Computed values

compound; space group; case; method; remark; result
orthorhombic Fe1 Mn2 Ni1; Cmmm; -; MEAM (force field); -; V/N 11.9 Å³/atom
orthorhombic lutetium monogermanide; Cmcm; -; HSE06; -; calculated energy band gap 0.00 eV
Ta4ReWMnCr; Pm; 2 + 2 superlattice; PBEsol; -; average DOS within approximately ±0.4 eV of the Fermi level 0.586 states/eV per atom
monoclinic Ca1 P1 Zn1; C2/m; -; vdW-DF3-opt1; doubtful: it includes the strain energy of another functional's geometry; enthalpy of formation -0.82 eV per atom
orthorhombic Cd1 Co2 Cu1 Fe2 Ga1 Ni1; Pmm2; 3:3 superlattice; PBEsol; -; Cd–neighbour distance averaged over the 12 closest atoms 2.627 Å
orthorhombic Ag1 Cu1 Mg1 Sn1 Te4; P222; 1:1 superlattice; r2SCAN; -; enthalpy of formation -0.38 eV per atom